Task: estimate the r²SCAN+rVV10 with independent particles and r²SCAN+rVV10's gap, where absorption reaches 1 per μm result for Te4 Zn3 (space group C2) (remark: by direct transitions alone, 0.62 eV above the indirect gap).
Answer: E(α = 1 μm⁻¹) 1.76 eV